Within LDA, polar orthorhombic (Pca21) HfO2 with Sc on 3.12% of the cation sites and H on 1.56% of the anion sites (0 GPa, Hf31ScO63H quasirandom supercell, single configuration, single domain, 1-axis on the long axis, 3-axis on the polarization vector as defined from cubic fluorite) (remark: not checked against measurements) is found to have a piezoelectric strain coefficient d33 of -2.4 pm/V, a piezoelectric strain coefficient d31 of -1.4 pm/V, a piezoelectric strain coefficient d32 of -1.9 pm/V, a piezoelectric strain coefficient d15 of -1.6 pm/V, a piezoelectric strain coefficient d24 of 7.1 pm/V and a d33,f (clamped film, along c) of -3.49 pm/V.